| Compound | System | Method | Remark | Initial-state chemical shift of the O 1s binding energy from its mean in the defect-free film [eV] | Initial-state O 1s core-level shift (CLS) from the same atom's binding energy in the pristine structure [eV] |
|---|---|---|---|---|---|
| amorphous In-Ga oxide (In:Ga = 1:5) | O atom (of a hydroxyl; neighbours Ga at 1.85 Å (which has 4 O), Ga at 1.97 Å (5 O); H at 1.019 Å; 1.02 Å from the defect) at interstitial H (charge -1; as a hydroxyl; nearest metals Ga at 2.5 Å, Ga at 2.5 Å, Ga at 2.7 Å, Ga at 3.0 Å and Ga at 3.1 Å) | r2SCAN | not checked against measurements; a learned potential made the glass; metals trap two of the electrons, and in HSE06 such forms are almost never as stable as charge +1; includes a lasting rearrangement of the glass; without the cell's charged background, about 0.2 eV higher per unit of positive charge; with the core hole its sign may differ | 0.10 | 0.42 |